Simulation summary

- NaCa2LaO4 (P2/m): DFT (r2SCAN) mean Bader charge (Na) 0.86 e, mean Bader charge (Ca) 1.54 e, mean Bader charge (La) 2.00 e, mean Bader charge (O) -1.48 e